berlinite AlO4P was studied in HSE06@PBE, where its calculated smallest direct gap equals 7.573 eV.

Ge2Pt3Zn3 (R3m, No. 160) was studied in RPBE, where its DOS within ~0.2 eV of E_F equals 0.411 states/eV per atom.

Within r²SCAN, Pb2SSe (P4/mmm, No. 123) (biaxially strained by +2.4% in the (110) plane) is found to have an average volume per atom of 29.3 Å3/atom.

CdLi2O7V2 (I4/mmm, No. 139) was studied in PBE+U, where its formation energy from the elements equals -2.12 eV/atom.

Ag2CuMn (P4/mmm, No. 123) was studied in PBE (remark: not the ground state), where its net magnetic moment μ equals 1.01 μB per atom.

AlCu2InO4 (P2/m, No. 10) (biaxially strained by -0.8% in the (001) plane) was studied in MACE-MPA-0 (machine-learned potential), where its average volume per atom equals 12.1 Å3/atom.

La2LuO6Sc (P4/mmm, No. 123) (at the lattice parameters of La2ScGaO6) was studied in PBE, where its average nearest-neighbor distance equals 2.143 Å and its mean bond length between the Lu site and its 6 nearest neighbours equals 2.016 Å.

Within PBE, a freestanding sheet of GeSb2Te4 is found to have an E_vac − E_CBM of 4.15 eV.

A freestanding sheet of GaIn3Se2Te2 (ε_yy = +2%, other strain components zero, y in-plane and ⊥ shortest lattice vector) was studied in PBEsol, where its electron effective mass equals 0.17 m0.

HfO8Ti2Zr (Pm, No. 6) (under uniaxial strain of +2% in the [001] direction) was studied in PET-OMAD-S (machine-learned potential), where its strain energy equals 0.852 meV per atom and its σ_uniaxial (tensile > 0) equals 0.754 GPa.

Cr3NPt (Pm-3m, No. 221) (biaxially strained by +1.2% in the (111) plane) was studied in MACE-MPA-0 (machine-learned potential), where its average volume per atom equals 11.4 Å3/atom.

Fe5Ni5Y2 (Amm2, No. 38) (biaxially strained by +3% in the (001) plane) was studied in PBE, where its DOS within ~0.4 eV of E_F equals 0.990 states/eV per atom, its spin polarization near the Fermi level equals -54.37 %, its maximum site-projected spin moment equals 2.548 μB and its ⟨σ_∥⟩ (tension positive) equals 6.000 GPa.

As measured, BaSi2 (Pnma) has a formation enthalpy of -36.6 kcal/mol (298 K). trigonal BaSi2 (P-3m1, No. 164) was studied in RPBE, where its formation energy from the elements equals -0.31 eV/atom.

Within PBEsol, Co3Ni3Sb2 (P4mm, No. 99) is found to have an average volume per atom of 12.3 Å3/atom.

Within PBE, H3KNb (Pm-3m, No. 221) (+2% biaxial strain parallel to (111), zero out-of-plane strain) is found to have a lowest zone-center optical phonon frequency (negative if imaginary) of 164.0 cm⁻¹.

Ir2NbO8V (Pm, No. 6) was studied in PET-OMat-S (machine-learned potential), where its average volume per atom equals 11.3 Å3/atom.